Computed values

monoclinic HCuOF (space group P2_1/c, monoclinic), Zn-on-Cu substitution (Zn_Cu), 1 in 8 / r2SCAN+D4 / total spin moment per cell: 1 μB / largest local spin magnetic moment μ_spin: 0.725 μB
monoclinic PbBiO2F (space group P2_1/m, monoclinic), (001)-oriented surface, 14.4 Å film / r²SCAN / ionization energy: 4.93 eV
tetragonal ZrTiSi (space group I4/mmm, tetragonal), (001)-oriented surface, 14.7 Å film / r²SCAN / E_surf: 1.82 J m⁻²
spinel Mg2VO4 / r²SCAN / a-axis length: 8.328 Å; vs experiment: a = 8.391 Å (spinel, quenched from 850 C)
Sr3V2O8 (space group R-3m), Zn substituting for V, 1 in 4 / PBEsol / total spin moment per cell: 3 μB / largest local spin magnetic moment μ_spin: 0.633 μB
MnGa2O4 (space group C2/m), (010) surface, 7.5 Å film / BEEF-vdW (remark: not the ground state) / magnetic moment per atom: 0.71 μ_B/atom
tetragonal Mg3Sc4Rh (space group P4/mmm, tetragonal) / PET-OMat-S (machine-learned potential) / heat of formation: -0.27 eV/atom
orthorhombic ordered Sr1.5Ca1.5V2O7 (space group Cmmm, orthorhombic) / r²SCAN / cell volume per atom: 11.8 A^3/atom
tetragonal ordered CdGe0.5Si0.5P2 (space group I-4, tetragonal) / PBEsol / bulk elastic modulus: 78 GPa
cubic tin ditelluride (space group Pa-3, cubic), (110)-oriented surface, 7.9 Å film / LDA (remark: doubtful: the gap is so narrow that the bands may be crossed or inverted) / computed lowest direct band-gap energy E_dir: 0.304 eV
cubic NbCr (space group Pm-3m, cubic), (110)-oriented surface, 8.7 Å film / PBEsol / WF: 4.58 eV
hexagonal Zn3S2Te (space group P6_3mc, hexagonal), (10-10)-oriented surface, 6.8 Å film / HSE03+SOC / ionization energy: 5.10 eV
orthorhombic TiTaMo2 (space group Cmcm, orthorhombic), (001)-oriented surface, 4.5 Å film / PBEsol / E_surf: 2.70 J m⁻²
Ti3Zn2O, film with its surfaces parallel to the (001) planes, about 8 Å thick (on the ordered crystal's own axes), with Hf for the outermost Ti / PBEsol / average DOS within approximately ±0.2 eV of the Fermi level: 0.855 states/eV per atom / DOS spin polarization near E_F: 0.38 % / largest local spin magnetic moment μ_spin: 0.087 μB
orthorhombic Ti3FeRu5Si3 (space group Imm2, orthorhombic) / r²SCAN / polycrystalline shear modulus in the Voigt-Reuss-Hill approximation: 148.9 GPa / Young's modulus E in the Hill approximation: 375.5 GPa / alloy formation enthalpy from the Fm-3m parent compounds TiFe2Si and TiRu2Si: 18.61 meV per atom / Poisson's ratio (Hill): 0.261 / speed of sound (longitudinal, polycrystalline): 7.387 km s⁻¹ / transverse wave speed c_T in a polycrystalline solid: 4.202 km s⁻¹
monoclinic BiIn3S6 (space group P2_1/m, monoclinic) / PBEsol (remark: without LO-TO splitting) / highest Γ-point phonon frequency: 333 cm-1
stibnite Sb2S3 (space group Pnma), sheet, 2 layers / r2SCAN+D3(BJ) / computed band-gap energy: 1.55 eV; vs experiment: bulk Sb2S3 (Pnma): band gap = 1.62 eV
trigonal Hf2Ni4ZnIn (space group P-3m1, trigonal), (10-10)-oriented surface, 10.8 Å film / PBEsol / average DOS within approximately ±0.2 eV of the Fermi level: 0.572 states/eV per atom
monoclinic CoTeBr (space group Cm, monoclinic), neutral missing Te atom (v_Te), 36-atom cell / MS1 / total spin moment per cell: 4 μB / largest local spin magnetic moment μ_spin: 1.549 μB
V3S5 (space group P1), neutral S vacancy (site 6 of 10), 32-atom cell, V-rich / PBEsol / E_form: 0.56 eV
LuZnSn2, film with its surfaces parallel to the (100) planes, about 8 Å thick, with Sc for the outermost Lu / SG4 / WF: 4.01 eV
CdS (space group R3m), (11-20) surface, 6.2 Å film / r2SCAN+D3(BJ) / E_surf: 0.59 J m⁻²
orthorhombic MgZn2Te3 (space group Cmc2_1, orthorhombic), (010)-oriented surface, 11.4 Å film / BLYP / conduction band minimum below the vacuum level: 3.05 eV
Zr6MnInBi (space group P-6) / WC / computed band-gap energy: 0.00 eV